DFT results

We ran LDA on Ga3PtLa in Fmm2 and found that its density of states within about 0.4 eV of the Fermi level is 0.470 states/eV per atom.
We ran r2SCAN on NiIr2ScB in P4/mmm and found that its density of states within about 0.4 eV of the Fermi level is 0.296 states/eV per atom.
We ran r2SCAN on ordered Zn2MgIn0.5Ga0.5 in P-1 and found that its density of states within about 0.4 eV of the Fermi level is 0.306 states/eV per atom and its energy of mixing from Zn2GaMg and Zn2InMg in the C2/m structure is 4.673 meV/atom.
We ran HSE06 on Pd3V in P63/mmc (remark: doubtful: the run may have ended in a false, metastable or unconverged electronic or spin state) and found that its density of states within about 0.4 eV of the Fermi level is 0.560 states/eV per atom, its spin polarisation near the Fermi level is 53.50 % and its largest spin moment on one atom is 2.153 μB.
We ran rVV10 on neutral O_i in hafnium ditelluride in P63mc (24-atom supercell) and found that its density of states within about 0.4 eV of the Fermi level is 0.199 states/eV per atom.
We ran r2SCAN on Ti_Mo in AlMoNbC in P63mc (substitution level 1/8) and found that its density of states within about 0.4 eV of the Fermi level is 0.409 states/eV per atom.
We ran GAM on BiCuCaBaO5 in P4mm and found that its density of states within about 0.4 eV of the Fermi level is 0.222 states/eV per atom and its largest spin moment on one atom is 0.000 μB.
When SnRuVTi in F-43m is calculated with PBEsol, the density of states within about 0.4 eV of the Fermi level is 0.457 states/eV per atom, the spin polarisation near the Fermi level is -33.39 % and the largest spin moment on one atom is 2.266 μB.